At the r2SCAN level, SnPb4CGe4 (I-4m2) shows a density ρ of 7.294 g/cm^3, a mean nearest-neighbour distance of 2.607 Å, a lattice parameter a of 4.302 Å, a c lattice constant of 30.75 Å and an average nearest-neighbor distance at the 4-coordinate Pb site of 2.648 Å.

According to PBEsol, MnCo4Al5 (P4/mmm) has a density ρ of 6.150 g/cm^3, a mean nearest-neighbour distance of 2.453 Å, a lattice parameter a of 2.820 Å, a c lattice constant of 14.45 Å and a d_avg (Al site to first-shell neighbours) of 2.534 Å.